Simulation summary

PET-OMAD-S (machine-learned potential) predicts that a sheet of SnS has a mean in-plane Young's modulus of the sheet of 27.90 N/m.

r2SCAN+D3(BJ) predicts that LiCH3O3 (Pna2_1) (remark: doubtful) has a volume of 9.2 Å³/atom.